HSE06 on r²SCAN geometries predicts that an O atom (neighbours Ga at 1.86 Å (which has 5 O), Ga at 1.98 Å (4 O), In at 2.07 Å (5 O); 2.44 Å from the defect) at interstitial H (charge -1; as H on metal; nearest metals Ga at 1.6 Å, Ga at 2.0 Å, Ga at 2.9 Å, Ga at 3.0 Å and In at 3.1 Å) in amorphous In-Ga mixed oxide with a molar In-to-Ga ratio of 1:2 (remark: such values missed their lab check; a learned potential made the glass; usually not the lowest form at this charge) has a quadrupole coupling C_Q of ¹⁷O of 6.19 MHz and a field-gradient asymmetry η of 0.14. LAK on r²SCAN geometries predicts that an O atom (of a hydroxyl; neighbours Zn at 1.93 Å (which has 4 O), Zn at 2.08 Å (5 O), Zn at 2.14 Å (5 O); H at 0.976 Å; 0.98 Å from the defect) at interstitial H (charge -1; as a hydroxyl; nearest metals Zn at 2.3 Å, Zn at 2.4 Å, Zn at 2.5 Å, Zn at 2.6 Å and In at 2.8 Å) in amorphous In-Ga-Zn-O (In:Ga:Zn = 2:1:3) (remark: such values missed their lab check; a learned potential made the glass; metals trap two of the electrons, and in HSE06 such forms are almost never as stable as charge +1; includes a lasting rearrangement of the glass) has a quadrupole coupling C_Q of ¹⁷O of -5.49 MHz and a field-gradient asymmetry η of 0.32. DFT-r2SCAN predicts that an O atom (bonded to 1 In and 3 Ga at 1.90 to 2.26 Å) in amorphous In-Ga mixed oxide with a molar In-to-Ga ratio of 1:5 (defect-free, melt-quenched sample 7) (remark: such values missed their lab check; a learned potential made the glass; the sign means little, as η is near 1) has a quadrupole coupling C_Q of ¹⁷O of -2.48 MHz and a field-gradient asymmetry η of 0.94. LAK on r²SCAN geometries gives an O atom (bonded to 4 In; 2.59 Å from the defect) at interstitial H (charge -1; as H on metal; nearest metals Ga at 1.7 Å, In at 1.9 Å, Ga at 2.9 Å, Ga at 3.0 Å and In at 3.5 Å) in amorphous In-Ga mixed oxide with a molar In-to-Ga ratio of 1:1 (remark: such values missed their lab check; a learned potential made the glass; usually not the lowest form at this charge) a quadrupole coupling C_Q of ¹⁷O of 3.08 MHz. DFT-r2SCAN predicts that an O atom (bonded to 2 Ga and 1 Zn at 1.84 to 1.98 Å) in amorphous Ga-Zn mixed oxide with a molar Ga-to-Zn ratio of 1:1 (defect-free, melt-quenched sample 3) (remark: such values missed their lab check; a learned potential made the glass) has a quadrupole coupling C_Q of ¹⁷O of 4.36 MHz and a field-gradient asymmetry η of 0.52. LAK on r²SCAN geometries predicts that an O atom (bonded to 2 Ga and 1 Zn; 2.72 Å from the defect) at an O vacancy holding two H (charge +2; as one H on metal and a hydroxyl; the missing O was bonded to 2 Ga and 1 Zn; nearest metals Ga at 1.8 Å, Ga at 1.9 Å, Zn at 3.2 Å, Ga at 3.4 Å and Ga at 3.5 Å) in amorphous Ga-Zn oxide (Ga:Zn = 2:1) (remark: such values missed their lab check; a learned potential made the glass) has a quadrupole coupling C_Q of ¹⁷O of 4.48 MHz. HSE06 on r²SCAN geometries gives an O atom (bonded to 3 In; 3.42 Å from the defect) at interstitial H (charge -1; as a hydroxyl; nearest metals Ga at 2.4 Å, In at 2.7 Å, Ga at 2.8 Å, Ga at 3.0 Å and Ga at 3.0 Å) in amorphous In-Ga-Zn-O (In:Ga:Zn = 3:2:1) (remark: such values missed their lab check; a learned potential made the glass; metals trap two of the electrons, and in HSE06 such forms are almost never as stable as charge +1) a quadrupole coupling C_Q of ¹⁷O of 6.30 MHz. DFT-r2SCAN predicts that an O atom (bonded to 1 In and 2 Ga; 2.35 Å from the defect) at interstitial H (charge -1; as a hydroxyl; nearest metals Zn at 2.7 Å, In at 2.7 Å, In at 3.1 Å, Zn at 3.2 Å and Ga at 3.3 Å) in amorphous In-Ga-Zn-O (In:Ga:Zn = 1:4:1) (remark: such values missed their lab check; a learned potential made the glass; metals trap two of the electrons, and in HSE06 such forms are almost never as stable as charge +1) has a quadrupole coupling C_Q of ¹⁷O of 4.67 MHz and a field-gradient asymmetry η of 0.69. DFT-r2SCAN predicts that an O atom (bonded to 2 In and 1 Ga; 2.53 Å from the defect) at an O vacancy with one H 2.6 Å away (charge -1; as H on metal; the missing O was bonded to 3 In and 1 Ga; the metals nearest to the vacant site are In at 1.7 Å, Ga at 2.2 Å, In at 2.2 Å, Ga at 2.5 Å and Ga at 3.5 Å) in amorphous In-Ga oxide (In:Ga = 2:1) (remark: such values missed their lab check; a learned potential made the glass; metals trap two of the electrons, and in HSE06 such forms are almost never as stable as charge +1) has a quadrupole coupling C_Q of ¹⁷O of 5.65 MHz and a field-gradient asymmetry η of 0.49. HSE06 on r²SCAN geometries gives an O atom (bonded to 2 In and 2 Zn; 3.29 Å from the defect) at interstitial H (charge +1; as a hydroxyl; nearest metals Zn at 2.4 Å, Zn at 2.5 Å, In at 2.7 Å, In at 2.7 Å and Zn at 3.0 Å) in amorphous In-Zn mixed oxide with a molar In-to-Zn ratio of 1:2 (remark: such values missed their lab check; a learned potential made the glass) a quadrupole coupling C_Q of ¹⁷O of -1.82 MHz. HSE06 on r²SCAN geometries gives an O atom (bonded to 1 In, 1 Ga and 1 Zn; 3.52 Å from the defect) at interstitial H (charge +1; as a hydroxyl; nearest metals Ga at 2.4 Å, Ga at 2.5 Å, In at 2.6 Å, Ga at 2.7 Å and In at 3.0 Å) in amorphous In-Ga-Zn-O (In:Ga:Zn = 1:2:1) (remark: such values missed their lab check; a learned potential made the glass) a quadrupole coupling C_Q of ¹⁷O of 5.69 MHz. HSE06 on r²SCAN geometries gives an O atom (bonded to 3 In at 2.01 to 2.17 Å) in amorphous In-Zn mixed oxide with a molar In-to-Zn ratio of 5:1 (defect-free, melt-quenched sample 3) (remark: such values missed their lab check; a learned potential made the glass) a quadrupole coupling C_Q of ¹⁷O of -3.85 MHz. HSE06 on r²SCAN geometries gives an O atom (bonded to 2 Ga and 1 Zn; 2.90 Å from the defect) at an O vacancy holding one H (charge -1; as H on metal; the missing O was bonded to 2 Ga and 2 Zn; nearest metals Zn at 1.8 Å, Zn at 2.2 Å, Ga at 2.7 Å, Ga at 3.1 Å and Ga at 3.4 Å) in amorphous In-Ga-Zn-O (In:Ga:Zn = 1:3:6) (remark: such values missed their lab check; a learned potential made the glass; it may ionize in a larger cell; metals trap two of the electrons, and in HSE06 such forms are almost never as stable as charge +1) a quadrupole coupling C_Q of ¹⁷O of 5.32 MHz. LAK on r²SCAN geometries gives an O atom (bonded to 3 Ga; 3.21 Å from the defect) at an O vacancy with one H 4.0 Å away (charge +1; as H on metal; the missing O was bonded to 3 Ga; the metals nearest to the vacant site are Ga at 1.7 Å, Ga at 2.1 Å, Ga at 2.4 Å, Ga at 3.0 Å and Ga at 3.4 Å) in amorphous Ga-Zn mixed oxide with a molar Ga-to-Zn ratio of 5:1 (remark: such values missed their lab check; a learned potential made the glass; includes a lasting rearrangement of the glass) a quadrupole coupling C_Q of ¹⁷O of 3.96 MHz. DFT-r2SCAN predicts that an O atom (bonded to 2 Ga and 1 Zn; 3.30 Å from the defect) at an O vacancy with one H 4.2 Å away (charge -1; as H on metal; the missing O was bonded to 2 In, 1 Ga and 1 Zn; the metals nearest to the vacant site are In at 1.6 Å, In at 2.0 Å, Zn at 2.2 Å, Ga at 3.3 Å and Ga at 3.4 Å) in amorphous InGaZnO$_4$ (a-InGaZnO$_4$) (remark: such values missed their lab check; a learned potential made the glass; metals trap two of the electrons, and in HSE06 such forms are almost never as stable as charge +1) has a quadrupole coupling C_Q of ¹⁷O of 5.50 MHz and a field-gradient asymmetry η of 0.39. HSE06 on r²SCAN geometries predicts that an O atom (bonded to 4 In at 2.11 to 2.28 Å) (the lower in coupling of 2 such) in amorphous In-Zn oxide (In:Zn = 2:1) (defect-free, quenched sample 4) (remark: such values missed their lab check; a learned potential made the glass) has a quadrupole coupling C_Q of ¹⁷O of 1.91 MHz. HSE06 on r²SCAN geometries predicts that an O atom (bonded to 1 In and 3 Zn; 2.86 Å from the defect) at interstitial H (charge -1; as a hydroxyl; nearest metals Zn at 2.4 Å, Zn at 2.7 Å, Zn at 2.7 Å, In at 2.8 Å and In at 2.9 Å) in amorphous In-Zn mixed oxide with a molar In-to-Zn ratio of 1:3 (remark: such values missed their lab check; a learned potential made the glass; it may ionize in a larger cell; metals trap two of the electrons, and in HSE06 such forms are almost never as stable as charge +1; includes a lasting rearrangement of the glass) has a quadrupole coupling C_Q of ¹⁷O of 1.95 MHz. DFT-r2SCAN predicts that an O atom (bonded to 3 In and 1 Ga; 2.73 Å from the defect) at two interstitial H from a split H2 (charge 0; as one H on metal and a hydroxyl; the metals nearest to either H are In at 1.9 Å, In at 2.4 Å, Ga at 2.4 Å, In at 2.5 Å and In at 2.9 Å) in amorphous In-Ga mixed oxide with a molar In-to-Ga ratio of 3:1 (remark: such values missed their lab check; a learned potential made the glass) has a quadrupole coupling C_Q of ¹⁷O of -2.30 MHz and a field-gradient asymmetry η of 0.13. DFT-r2SCAN gives an O atom (bonded to 3 In; 3.21 Å from the defect) at interstitial H (charge -1; as H on metal; nearest metals Zn at 1.8 Å, In at 1.9 Å, In at 2.9 Å, In at 3.3 Å and In at 3.4 Å) in amorphous In-Ga-Zn-O (In:Ga:Zn = 10:1:1) (remark: such values missed their lab check; a learned potential made the glass; the structure isn't a minimum in HSE06; usually not the lowest form at this charge) a quadrupole coupling C_Q of ¹⁷O of 5.64 MHz and a field-gradient asymmetry η of 0.33. DFT-r2SCAN gives an O atom (bonded to 2 In and 1 Ga at 1.84 to 2.17 Å) (the lower in coupling of 2 such) in amorphous In-Ga-Zn oxide (In:Ga:Zn = 4:1:1) (defect-free, quenched sample 6) (remark: such values missed their lab check; a learned potential made the glass) a quadrupole coupling C_Q of ¹⁷O of 4.84 MHz and a field-gradient asymmetry η of 0.64. HSE06 on r²SCAN geometries gives an O atom (bonded to 1 In, 1 Ga and 1 Zn at 1.83 to 2.16 Å) in amorphous In-Ga-Zn-O (In:Ga:Zn = 2:1:2) (defect-free, melt-quenched sample 6) (remark: such values missed their lab check; a learned potential made the glass) a quadrupole coupling C_Q of ¹⁷O of 5.13 MHz.